When the (112̄0) face of Pt-Cu compound PtCu₃ in R3̄m (4.0 Å film) is calculated with PBEsol, the E_surf is 2.07 J/m².
When Hf2Nb16C15 in C2/m (middle pair) is calculated with r2SCAN+rVV10+SOC, the D(E) averaged from about 0.4 eV below to about 0.4 eV above EF is 0.301 states/eV per atom.
When the (112̄0) face of titanium niobium molybdenum nitride TiNbMo₂N₄ in P6̄m2 (5.7 Å film) is calculated with r²SCAN, the E_surf is 2.53 J/m².
We ran r²SCAN on lanthanum replacing scandium in scandium titanium nitride Sc₄TiN₄ in I4/m (1 in 16) (remark: doubtful) and found that its energy of substitution is 3.02 eV.
When the W-Mo-Ir-Ag compound WMoIrAg in Pmm2 is calculated with r²SCAN, the calculated energy band gap is 0.00 eV.
When tantalum replacing titanium in Ti-Pt compound Ti₃Pt in Pm3̄n (1 in 24) is calculated with r2SCAN+SOC (remark: doubtful: it includes the strain energy of another functional's geometry), the energy of substitution is 0.14 eV.
We ran PBEsol on a neutral zirconium-site vacancy in zirconium cobalt phosphide ZrCo₄P₂ in P4₂/mnm (28-atom cell) and found that its D(E) averaged from about 0.4 eV below to about 0.4 eV above EF is 1.074 states/eV per atom, its net spin magnetisation per cell is 0.000 Bohr magnetons and its largest on-site spin moment is 0.000 Bohr magnetons.
We ran r²SCAN on the (100) face of strontium iridium cobalt boride SrIrCoB₂ in I4̄m2 (3.7 Å film) and found that its average nearest-neighbor distance ⟨dNN⟩ is 2.145 angstrom, its z_max − z_min of the slab's atomic positions is 2.636 angstrom and its min. internuclear distance is 1.937 angstrom.
When tungsten replacing iridium in CuAu-type NbIr (1 in 16) is calculated with r²SCAN (remark: doubtful), the energy of substitution is 2.02 eV.
We ran r²SCAN on the (100) face of Ga₂BN₃ in Imm2 (5.9 Å film) and found that its calculated minimum direct energy gap is 2.605 eV.
When the (100) face of Sr-Ca-Zn compound SrCa₂Zn₂ in I4/mmm (9.8 Å film) is calculated with r2SCAN+SOC (remark: doubtful: it includes the strain energy of another functional's geometry), the E_surf is 0.50 J/m².
When the W-Mo-Co-Ni compound W₄Mo₄CoNi in P1 is calculated with r²SCAN, the D_calc is 13.69 g/cm³, the average nearest-neighbor distance ⟨dNN⟩ is 2.649 angstrom, the lattice constant a is 5.121 angstrom, the cell parameter along the b axis is 5.122 angstrom, the cell parameter along the c axis is 6.317 angstrom and the mean nearest-neighbour (NN) distance of cobalt for a coordination number of 14 is 2.864 angstrom.
When CaMgY2 in P4/mmm is calculated with PBEsol, the Debye temperature ΘD from the average sound velocity is 267.9 K.
We ran PBEsol on neutral interstitial oxygen in La-Au-Ag compound La₃Au₂Ag₃ in P6̄2m (24-atom cell, from the pure elements) and found that its energy of formation is -4.27 eV.
When the (100) surface of IrPdZnSn in I-4m2 (6.2 Å film) is calculated with r²SCAN, the D(E) averaged from about 0.2 eV below to about 0.2 eV above EF is 0.455 states/eV per atom.
We ran PBEsol on the lanthanum platinum germanide LaPt₂Ge in Pnma and found that its Debye temperature ΘD from the average sound velocity is 209.5 K.
We ran r2SCAN+D4 on cadmium replacing copper in calcium magnesium copper arsenide Ca₃Mg₂Cu₂As₄ in P3̄m1 (1 in 6) and found that its calculated width of the largest electronic gap close to EF is 0.552 eV and its calculated electronic gap between occupied and empty levels is 0.000 eV.
We ran r2SCAN+SOC on Zn substituting for Al in Ta2WAl in P4/mmm (1 in 8) and found that its energy of substitution is 0.50 eV.
We ran SOGGA on Hf4V4SiGe3 in Amm2 (remark: doubtful: it includes the strain energy of another functional's geometry) and found that its E_form is -0.73 eV/atom.
We ran HSE06 on the (100) surface of CoNiCu in P4/nmm (6.2 Å film) (remark: doubtful) and found that its vacuum work function is 4.12 eV.
When nitrogen replacing oxygen (4-fold site) in clinopyroxene NaMnGe₂O₆ (8.33% N) is calculated with HSE06, the lattice constant a is 9.916 angstrom, the cell parameter along the b axis is 8.726 angstrom, the cell parameter along the c axis is 5.555 angstrom, the mean dopant-site bond length (CN = 2) is 1.851 angstrom and the relative variation of the volume per atom is -1.854 %.
We ran PBEsol on Cu₂ZnCdGa₂S₆ in P1 and found that its E_form is -0.63 eV/atom.
We ran vdW-DF on a (110) film of LaYRuCu (about 7 Å thick, with Au for the outermost Cu) and found that its vacuum work function is 2.79 eV.
When the (010) face of Hf-Co-Pd compound Hf₆CoPd₂ in Amm2 (13.7 Å film) is calculated with r²SCAN, the average nearest-neighbor distance ⟨dNN⟩ is 2.653 angstrom, the z_max − z_min of the slab's atomic positions is 11.71 angstrom and the min. internuclear distance is 2.510 angstrom.
When the (101) face of LaInOSe₂ in P4/nmm (7.8 Å film) is calculated with HSEsol, the calculated minimum direct energy gap is 2.252 eV.
We ran HSE06 on barium replacing strontium in Sr-Rh-Sn compound Sr₂Rh₃Sn in R3̄m (1 in 8) and found that its D(E) averaged from about 0.4 eV below to about 0.4 eV above EF is 0.384 states/eV per atom.
When lithium replacing palladium in Ba-Pd-Ga compound BaPdGa₆ in P4/mmm (1 in 4) is calculated with HSE06, the D(E) averaged from about 0.4 eV below to about 0.4 eV above EF is 0.256 states/eV per atom.
When the (101) face of CeCoGeH in P4/nmm (10.4 Å film) is calculated with r²SCAN, the E_surf is 1.35 J/m².
We ran MS-PBEl on antimony replacing selenium in Sn₃SeTe₂ in P3̄m1 (1 in 4) (remark: doubtful) and found that its energy of substitution is 0.79 eV.
When a neutral Br-on-Cl antisite in Cs4Cl3Br in Pm-3m (32-atom cell, from the pure elements) is calculated with LDA (remark: doubtful: it includes the strain energy of another functional's geometry), the energy of formation is 0.13 eV.
When neutral interstitial oxygen in Nb-Mo compound Nb₁₀Mo in C2/m (33-atom cell) is calculated with r²SCAN, the maximum atomic displacement in the host lattice is 0.382 angstrom.
When the (101) face of Ti-Mo-Zn compound Ti₃Mo₂Zn in P4/mmm (9.0 Å film) is calculated with AM05 (remark: doubtful: the average over energy may be far from the value at the Fermi level itself, and can even change the other way), the D(E) averaged from about 0.2 eV below to about 0.2 eV above EF is 1.114 states/eV per atom.